{"compound": "SnBS3", "space_group": "P21/c", "method": "r2SCAN+rVV10", "electron effective mass along the b axis [m_e]": 0.30, "effective electron mass at 13° to the a* axis [m_e]": 0.49, "electron effective mass at 13° from the c axis [m_e]": 2.9}